Computed values

According to GGA-PBEsol, a neutral Pt self-interstitial (Pt_i) in Y4PtGa3 (space group P1) (32 atoms/cell) has a density of states within about 0.4 eV of the Fermi level of 0.784 states/eV per atom.
According to HSE, a neutral Ni vacancy (V_Ni) (next to 2 Au and 6 Sn) in InAuNiSn (space group P3m1) (36 atoms/cell) has a density of states within about 0.4 eV of the Fermi level of 0.393 states/eV per atom.
At the r²SCAN+rVV10 level, a Pb-on-Ga substitution (Pb_Ga) in CaYRhGa (space group Amm2) (25% Pb substitution) shows a density of states within about 0.4 eV of the Fermi level of 0.666 states/eV per atom.
At the r²SCAN+D3(BJ) level, SnNbVS6 (space group P3m1) shows a density of states within about 0.4 eV of the Fermi level of 0.416 states/eV per atom, a spin polarisation near the Fermi level of 51.53 % and a largest spin moment on one atom of 1.264 μB.
According to r²SCAN, a Ge-on-Sb substitution (Ge_Sb) in ordered ScAs0.5Sb0.5 (space group R-3m) (substituted fraction x = 1/7) has a density of states within about 0.4 eV of the Fermi level of 0.206 states/eV per atom.
According to rev-vdW-DF2, a neutral Ta antisite on the Ir site (Ta_Ir) in Ta4IrC2 (space group Cmcm) (42 atoms/cell) has a density of states within about 0.4 eV of the Fermi level of 0.462 states/eV per atom.
According to vdW-DF-C09, a Bi-on-In substitution (Bi_In) in fluorite-type AuIn2 (substituted fraction x = 1/16) has a density of states within about 0.4 eV of the Fermi level of 0.339 states/eV per atom.
At the MS0 level, a neutral Ag antisite on the Co site (Ag_Co) in Co2AgAl4 (space group R-3m) (28 atoms/cell) shows a density of states within about 0.4 eV of the Fermi level of 0.391 states/eV per atom, a spin polarisation near the Fermi level of -13.55 %, a net spin moment of the cell of 5.743 μB and a largest spin moment on one atom of 0.974 μB.